DFT results

compound  space group  theory  Sommerfeld coefficient γ in r2SCAN [mJ/(mol K²)]
TaNbC  P3m1  r²SCAN with the coupling to phonons  1.93